DFT results

r²SCAN ΔSCF on r²SCAN+rVV10 geometries gives a surface F atom (bonded to Si; 0.9 Å below the surface's top heavy atom; one of 7 alike) of α-quartz SiO2(0001) with 9.7 F per nm² (remark: its lab check passed, but had no case like this) a core-level F 1s binding energy (from the vacuum level, calibrated to one measured line) of 693.49 eV. transition-state theory on r²SCAN+rVV10 gives the reaction Al-O + H2O → Al-OH + H-O of one molecule with one Al-O bond in Al2O3 glass (attack on Al bonded to 5 O, cleaving one typical 1.78 Å bond to O that links 3 Al, at 129° and 136° to that bond) (remark: not checked against measurements; a learned potential made the glass; other bonds change too; includes the molecule's move from another atom, where it may react more easily; rough, as the saddle's unstable mode wasn't resolved; the attacked bond doesn't fully break; a higher saddle may lie on the way; no tunnelling or back reaction) a log10 of the prefactor in s⁻¹ (including the zero-point term, 25 °C) of 13.8, a log10 of the prefactor in s⁻¹ (including the zero-point term, 400 °C) of 13.1 and a log10 of the prefactor in s⁻¹ (including the zero-point term, 900 °C) of 12.8. DFT-r2SCAN gives cadmium-doped HfO2 in the polar Pca2_1 phase, Cd on 3.12% of cation sites with compensating V_O on 1.56% of O sites (zero external stress, single Hf31CdO63 SQS cell, lowest-lying free (unconstrained) switching path found, 32-f.u. cell) (remark: not checked against measurements) a switching barrier of 58.7 meV per formula unit. DD-r²SCAN gives a boron-on-silicon substitution (B_{Si}) in beta-silicon nitride (total magnetic moment 1 μB for q = 0 and 0 μB for q = -1) a mass-weighted displacement ΔQ between the charge states (0/-1) of 1.30 amu^½ Å and a largest displacement of an atom between the charge states (0/-1) of 0.17 Å. scalar-relativistic r²SCAN predicts that a two-atom system of uncharged P and Te in free space (most stable electronic state found, E = 0 for the dissociated atoms) (remark: not checked against measurements) has an interaction energy (2 Å apart) of -2.284 eV and an interaction energy (2.2 Å apart) of -3.170 eV. DFT-r2SCAN predicts that a defect pair of a boron-on-gallium substitution and a vacant gallium site (B_{Ga}–Va_{Ga}) in wurtzite gallium(III) nitride (charge -3, atom: N with 3 Ga at 1.84 to 1.85 Å, 2.1 Å from the defect) has a Bader charge of N (ground state) of -1.58 e and a change in the Bader charge of N (from the perfect crystal) of 0.03 e. DFT-HSE06 gives nitrogen interstitial in an ruthenium(0001)/amorphous HfO2/ruthenium(0001) stack (1.0 Å from the outermost atomic plane of the electrode at interface 1, 10.5×10¹³ cm⁻²) (remark: one site in one model; run without spin) a number of Bader electrons that the electrode gains from the defect of -1.09 and a Bader charge of the N atom of -1.19 e. DFT-r2SCAN predicts that the Li-Ir compound LiIr [P-6m2, no. 187] (geometry optimized at the r²SCAN level) has a product ρλ of resistivity and mean free path (constant mean free path, along a) of 5.35 ×10⁻¹⁶ Ω m², a product ρλ of resistivity and mean free path (constant mean free path, along c) of 963 ×10⁻¹⁶ Ω m² and a product ρλ of resistivity and mean free path (constant mean free path, from the conductivity's mean over directions) of 8.00 ×10⁻¹⁶ Ω m². LC-ωPBE-D3(BJ)/SMD//B3LYP-D4 predicts that the aqueous oxidation of the Si-Ge bond of SiHF2-GeH3 (a cluster model of SiGe) by peracetic acid (3 further explicit waters, etchant at 1 mol/L, multistep oxidation) (remark: this method missed its lab check) has a Gibbs energy of the reactant complex relative to the separated reactants (25 °C) of 26.3 kJ/mol, a Gibbs energy of the first transition state relative to the separated reactants (Si-O forms and H transfer, 25 °C) of 30.1 kJ/mol, a Gibbs energy of the intermediate relative to the separated reactants (adduct, 25 °C) of 32.2 kJ/mol, a Gibbs energy of the second transition state relative to the separated reactants (Ge-O forms, Si-Ge breaks, O-O breaks and H transfer, 25 °C) of 64.1 kJ/mol and a Gibbs energy of the product complex relative to the separated reactants (25 °C) of -454.4 kJ/mol. optB88-vdW//PBE0-D3(BJ) gives the gas-phase reaction cyclo[C(CH2CH3)CH2CH2CH2CH2CH] → cyclo[C(CH2CH3)CHCH2CH2CHCH] + H2 (remark: the same calculation in ωB97M-V missed its lab check on main-group barriers) an activation enthalpy at 298 K (one step) of 220.2 kJ/mol. B2GP-PLYP-D3(BJ)//ωB97X-D3(BJ) predicts that the gas-phase dissociation MoCp(OH)2 → MoCp(OH) + OH (remark: not checked against measurements; a ground state's spin is unsure) has a bond dissociation energy at 0 K of 3.63 eV. DD-PBE0 on HSE06 geometries gives a copper-on-gallium substitution (Cu_{Ga}) in monoclinic gallia (charge +1, spin 3/2, on the Ga site with 6 O at a mean 2.00 Å, about Cs symmetry, nucleus: Cu with 6 O at 1.94 to 2.03 Å, part of the defect and with the most spin) a net spin on the atom (in its Voronoi cell) of 1.094 electrons. optB88-vdW//rev-vdW-DF2 gives AlCl adsorbed on Al/Ni-terminated NiAl(110) (remark: the same calculation in rev-vdW-DF2 missed its lab check on binding energies) a harmonic free energy of adsorption at 10 Pa (200 °C) of -1.08 eV, a harmonic free energy of adsorption at 10 Pa (300 °C) of -0.85 eV and a harmonic free energy of adsorption at 10 Pa (400 °C) of -0.62 eV. r²SCAN+rVV10//rev-vdW-DF2 predicts that the reaction 2 NH* → NH2* + N* on N-terminated ε-TaN(10-11) (remark: not checked against measurements) has a reaction energy (each species adsorbed separately) of 0.63 eV. DFT-r2SCAN predicts that the oxygen self-interstitial (O_{i}) in monoclinic hafnium dioxide [P21/c, no. 14] (total magnetic moment 0 μB for q = 0 and 1 μB for q = -1) (remark: a lower electronic state was found; one charge is never the lowest (negative U); one vibration describes it poorly; such barriers missed their lab check, and real ones can be far lower) has a classical capture barrier from the configuration-coordinate curves (electron capture at charge 0) of 0.07 eV. HISS gives the N dopant at the O site of amorphous In-Zn-O with cation ratio In:Zn = 2:1 (substituting for O that had In neighbors at 2.09, 2.22 and 2.25 Å and one Zn at 2.47 Å, Fermi energy at the conduction band edge, with respect to ½N2 and ½O2) (remark: a learned potential made the glass; not checked against measurements, and a related check on crystals missed; one site in one model) a formation energy (charge +1) of 4.08 eV. optB88-vdW//rev-vdW-DF2 predicts that the H-elimination step cyclo[C(CHCH)CHCHCHCHCH]* → cyclo[C(CCH)CHCHCHCHCH]* + H* on an Mo(110) slab (remark: the same calculation in rev-vdW-DF2 missed its lab check) has an activation barrier from the adsorbed reactant of 0.56 eV. r²SCAN+rVV10 gives a free-standing (111) film of 3 cation layers cut from polar orthorhombic (Pca21) Hf0.5Zr0.5O2 (polar axis c, Hf and Zr in alternate planes, 1×2 cell, with 1 × (O²⁻ added on the positive face and O²⁻ taken off on the negative face) per 91 Å² cell) (remark: not checked against measurements) a mean bond length of O bound to 2 cations (at the polarization's positive face) of 2.01 Å, a mean Bader charge of O bound to 2 cations (at the polarization's positive face) of -1.26 e, a mean bond length of O bound to 3 cations (at the polarization's positive face) of 2.14 Å, a mean Bader charge of O bound to 3 cations (at the polarization's positive face) of -1.33 e, a mean bond length of O bound to 4 cations (at the polarization's positive face) of 2.22 Å and a mean Bader charge of O bound to 4 cations (at the polarization's positive face) of -1.34 e. DFT-r2SCAN gives t-phase (P42/nmc) HfO2 with V dopants on 12.5% and compensating vacancies on 3.12% of the cation sublattice (fully relaxed, single Hf27V4O64 SQS) (remark: not checked against measurements; the tetragonal cell is distorted, and is tetragonal only on average) a mean optical permittivity of 4.92. BEEF-vdW on rescaled rev-vdW-DF2 geometries gives a single substitutional Ga impurity in the surface plane of W(110) (remark: the same calculation in rev-vdW-DF2 missed its lab check on pure metals) a substitution energy (Ga taken from gaseous GaH3 minus 3/2 H2, W returned to solid W) of -2.31 eV and a segregation energy (from the like site 4.4 Å deep, negative if this site is favored) of -1.77 eV. LAK on r²SCAN geometries predicts that an O atom (neighbours Ga at 1.81 Å (which has 3 O), Zn at 2.01 Å (5 O), Zn at 2.03 Å (4 O), Zn at 2.42 Å (5 O); 2.6 Å from the defect) at an O vacancy (charge +1; the missing O was bonded to 2 In and 1 Ga; nearest metals Ga at 1.6 Å, In at 2.0 Å, Zn at 3.2 Å, Zn at 3.3 Å and In at 3.3 Å) in a-InGaZnO (In:Ga:Zn = 5:1:6) (remark: not checked against measurements; a learned potential made the glass; this form is never the stable one in HSE06) has an isotropic ¹⁷O hyperfine coupling of -22.7 MHz, a principal ¹⁷O hyperfine value (smallest in size) of -11.0 MHz, a principal ¹⁷O hyperfine value (middle in size) of -11.5 MHz and a principal ¹⁷O hyperfine value (largest in size) of -45.7 MHz. PBE0-D3(BJ)/SMD//B3LYP-D4 with 12 explicit outer waters predicts that the loss of one H⁺ and 2 H2O from [Ba(NH3)(H2O)8]²⁺ to give [Ba(NH3)(OH)(H2O)5]⁺ in aqueous solution (remark: the same calculation in ωB97M-V/SMD missed its lab check; the method's mean absolute error on like measurements is 2.2 log units) has a pKa at 25 °C of 10.3. LAK on r²SCAN geometries predicts that an O atom (bonded to 1 In, 1 Ga and 1 Zn; 3.19 Å from the defect) at interstitial H (charge -1; as a hydroxyl; nearest metals Ga at 2.4 Å, In at 2.5 Å, Zn at 2.7 Å, In at 2.9 Å and In at 3.0 Å) in underdense amorphous InGaZnO4 of density 4.75 g/cm³ (remark: such values missed their lab check; a learned potential made the glass; metals trap two of the electrons, and in HSE06 such forms are almost never as stable as charge +1) has a quadrupole coupling C_Q of ¹⁷O of 4.29 MHz. DFT-r2SCAN gives interstitial silicon (Si_{i}) diffusion in zirconium mononitride (ZrN) [Fm-3m, no. 225] a Bader charge of Si (in the lowest state) of -0.62 e, a magnetic moment of Si (in the lowest state) of 0.0 μB, a relaxation volume (in the lowest state) of 22.5 Å³ and a shortest Si-N distance (in the lowest state) of 1.72 Å. r²SCAN+rVV10 predicts that the reaction Si-N + H2O → Si-OH + H-N of one molecule with one Si-N bond in Hf2Si2O5N2 glass (one site chosen for a low TS energy: bond length 1.69 Å, Si under attack bound to 3 O and 1 N, departing N bound to 1 Si and 3 Hf at 95°, 97° and 138° from the bond) (remark: this method missed its lab check on reaction energies; a learned potential made the glass; other bonds change too; the search is unsure in glasses with a metal; the attacked bond doesn't fully break) has a reaction energy (from the free gas and the empty glass, negative if favourable) of -0.70 eV. r²SCAN + transition-state theory with r²SCAN vibrations gives the Si vacancy on Ni/Si-terminated fluorite NiSi2(110) (unreconstructed) (remark: this method missed its lab check on pure metals' adatoms; this ideal face wouldn't be stable in equilibrium) a log10 of the defect's own diffusion coefficient in cm²/s at 300 °C (across [-110]) of -11.8. DFT-r2SCAN predicts that a vacancy of In next to interstitial H in bixbyite In2O3 [Ia-3] (charge -2, C1 symmetry, local vibrational mode: the 2nd highest of 3, a bend or wag of H across its bond to O) has a harmonic wavenumber of 983 cm-1, a harmonic wavenumber (D in place of the defect's H) of 715 cm-1 and a harmonic wavenumber (¹⁸O in place of ¹⁶O at an O 0.99 Å from the defect's H) of 981 cm-1. DFT-r2SCAN predicts that ZrO2 + 12.5 at.% Ga + 12.5 at.% Ta (cation basis), orthorhombic Pbca, antipolar (fully relaxed, single Zr24Ga4Ta4O64 SQS) (remark: not checked against measurements) has a computed band gap (counting any defect levels) of 3.97 eV. r²SCAN+rVV10 gives the etch step (*Si)(*SiH)2SiF + HCl(g) → (*SiH)2SiClF + *SiH (HCl breaking the Si-Si back bond) on Si(110), with one H on each top Si atom (1.25 nm² cell) a length of the new Si-Cl bond in the product of 2.07 Å and a length of the new Si-H bond in the product of 1.50 Å. DFT-PBEsol gives anatase-type TiO2 ((001) film, 50% of the mismatch with LaNiO3 accommodated elastically, space group I41/amd) (remark: not checked against measurements) a lowest zone-center optical phonon (24-atom cell, no LO-TO splitting) of 68 cm-1 and a highest zone-center optical phonon (24-atom cell, no LO-TO splitting) of 801 cm-1. rev-vdW-DF2 predicts that the reaction Mo((CH3)3CN)2(N(CH3)2)* → Mo((CH3)3CN)2* + N(CH3)2* on Mo/N-terminated β-Mo2N(001) (remark: the program warned about an electronic state) has a Mo-N distance in the transition state (breaking bond) of 3.39 Å, a magnitude of the transition state's imaginary frequency (rigid slab) of 94 cm-1, a net Bader charge on the adsorbate in the transition state of -1.29 e and a zero-point correction to the forward barrier of -0.07 eV. r²SCAN+rVV10 gives wurtzite GaN co-doped with Ca (4.17% of cation sites) and Ta (2.08% of cation sites) (zero stress, single Ga45Ca2TaN48 SQS, homogeneous polarization switching via the nonpolar h-BN-like phase) (remark: this method missed its lab check; real films switch at far lower fields) an intrinsic coercive field from the path's steepest slope (forward) of 37.5 MV/cm and an intrinsic coercive field from the path's steepest slope (backward) of 37.4 MV/cm.